## TiO2 (No. 62), sheared by +1.5% between the [100] and [001] axes
PBEsol results
remark: without LO-TO splitting
top optical phonon: 1003 cm-1
experiment: unstrained TiO2 (rutile, P42/mnm): highest zone-centre phonon = 826 cm⁻¹ (B2g, highest Raman-active mode)

## NbWAl10 (P312)
PBE results
density: 4.765 g/cm³
mean distance to the nearest neighbour: 2.772 Å
lattice constant a: 4.951 Å
lattice constant c: 8.972 Å
mean distance from the Nb site to its 12 nearest neighbours: 2.832 Å